- cubic Cr₆InSi (Pm3̄, no. 200), +2% biaxial strain in the (001) plane: r2SCAN+rVV10 calculated band gap 0.0 eV
- monoclinic Mn₂S₄Ta (C2/m, no. 12): HSE06 calculated band gap 0.0 eV